Computed values

With MACE-MPA-0 (machine-learned potential), we obtain for Cd3MnAs2I2 (P3m1) (+1% [1-100] uniaxial strain) an energy difference ΔE with respect to the unstrained lattice of -1.542 meV atom⁻¹ and a uniaxial stress (tension positive) of 0.326 GPa.